Simulation summary

Formula  Space group  Case  Method  Distance from the Cl atom to its nearest neighbour, Al (charge +1) [Å]  Distance from the Cl atom to its nearest neighbour, Al (charge -1) [Å]
Ga7AlAs8  F-43m  interstitial Cl, an ordered alloy  r²SCAN  2.18  2.27